First-principles data

Fe3ScO6 in R32 was studied in HSE06, where its volume per atom equals 10.4 Å³/atom. AgPt3Ti2 in Pbcm was studied in r2SCAN, where its volume per atom equals 15.8 Å³/atom. Within r2SCAN+rVV10, C2CeCsO6 in C2/c is found to have a volume per atom of 15.2 Å³/atom. Bi3S5 in P21/m was studied in r2SCAN+rVV10, where its volume per atom equals 24.5 Å³/atom. Within r2SCAN, Al2O5Sn2 in P2/c is found to have a volume per atom of 13.7 Å³/atom. Al3As8Ba3Fe3Li5NaP in Pmmn was studied in r2SCAN, where its volume per atom equals 20.7 Å³/atom. Cl7SbZn in C2/m was studied in r2SCAN+rVV10, where its volume per atom equals 24.9 Å³/atom. Within r2SCAN, Ga3Ge5Zn2 in P-3m1 is found to have a volume per atom of 20.4 Å³/atom. Within r2SCAN, Be3O10Sc2SiSr2 in R3m is found to have a volume per atom of 10.9 Å³/atom. Within r2SCAN, Al12La5 in Immm is found to have a volume per atom of 24.2 Å³/atom. Within r2SCAN, Co3Ni7 in C2/m is found to have a volume per atom of 10.6 Å³/atom. Within r2SCAN, CuGeC in P-3m1 is found to have a volume per atom of 13.7 Å³/atom.